Simulation summary

formula & case & method & remark & result \\
\hline
α-cristobalite SiO2(101) slab bearing 4.9 single silanols (≡Si-OH) per square nanometer of surface & band of the bend of CH bonded to two C (mixed with the C-C stretch of CH bonded to two C; the 3rd highest in wavenumber of 7 such; one mode per cell) at the reacting site after the step O-H* + SiPh(OMe)3 → O-SiPh(OMe)2* + MeOH, 1.6 nm² cell & DFT-PBEsol & not checked against measurements; the product may have lower forms; rough, from few k-points & infrared band strength per cell, summed over the two in-plane axes 10 km/mol \\
AlN(10-10), with one NH2 on each top Al and one H on each top N & band of the rock of NH2 bonded to Al (mixed with the wag of NH2 bonded to Al; bend of NH bonded to Al and Hf; the lower in wavenumber of 2 such; one mode per cell) at the reacting site after the step N-H* + Hf(NMe2)4 → N-Hf(NMe2)3* + HNMe2, 0.9 nm² cell & DFT-PBEsol & not checked against measurements; the product may have lower forms; less sure, as it couples to atoms that were held; rough, from few k-points & infrared band strength per cell, summed over the two in-plane axes 73 km/mol \\
H-terminated Si(111) (one H per surface Si atom) & band of the Si-H stretch of SiH bonded to three Si (5 modes per cell) at the reacting site before the step Si-H* + Hf(NEtMe)4 → Si-Hf(NEtMe)3* + HNEtMe, 1.2 nm² cell & r2SCAN+rVV10 & not checked against measurements; this method's intensities are noisy on Si and Ge, and weak ones by twofold or more & infrared intensity per cell for polarization perpendicular to the surface 77 km/mol \\
α-Al2O3(0001) (hydroxylated, bridging OH: 15.3 nm⁻²) & band of the antisymmetric deformation of CH3 bonded to C (mixed with the antisymmetric deformation of CH3 bonded to O; 4 modes per cell) at the reacting site after the step O-H* + Hf(MeCp)2Me(OMe) → O-Hf(MeCp)2(OMe)* + CH4, 1.4 nm² cell & DFT-PBEsol & not checked against measurements; the product may have lower forms; rough, from few k-points & infrared band strength per cell, summed over the two in-plane axes 24 km/mol \\